AlGe2O5(OH) (#62) (gap: G0W0, wavelength: 589, thickness: 500) was studied in G0W0 from r2SCAN, where its calculated G0W0 band gap to which the spectrum is shifted equals 5.42 eV.

As measured, ZnSc2S4 (Fd-3m) has a band gap of 2.1 eV (spinel). zinc scandium sulfide (ZnSc2S4) (#227) (gap: G0W0, wavelength: 480, thickness: 500) was studied in G0W0 from r2SCAN, where its calculated G0W0 band gap to which the spectrum is shifted equals 2.05 eV.